Computed values

Q: What does scalar-relativistic r²SCAN give for an isolated pair of neutral He and Al atoms (lowest electronic state found, the interaction energy over the bare nuclei's repulsion) (remark: not checked against measurements)?
A: The ratio of the interatomic potential to the unscreened nuclear Coulomb repulsion at 2 Å is 0.00254, the ratio of the interatomic potential to the unscreened nuclear Coulomb repulsion at 2.2 Å is 0.00171, the ratio of the interatomic potential to the unscreened nuclear Coulomb repulsion at 2.4 Å is 0.00111, the ratio of the interatomic potential to the unscreened nuclear Coulomb repulsion at 2.6 Å is 0.000696 and the ratio of the interatomic potential to the unscreened nuclear Coulomb repulsion at 2.8 Å is 0.000429.

Task: estimate the scalar-relativistic r²SCAN result for a pair of neutral H and He atoms in vacuum (lowest electronic state found, interaction energy divided by the bare nuclear Coulomb repulsion) (remark: not checked against measurements).
Answer: ratio of the interatomic potential to the unscreened nuclear Coulomb repulsion at 2 Å 0.00566 and ratio of the interatomic potential to the unscreened nuclear Coulomb repulsion at 2.2 Å 0.00315